Computed values

optB86b-vdW run on ZrVSe4 (space group C2/m) finished: net magnetization = 0.18 Bohr magnetons per atom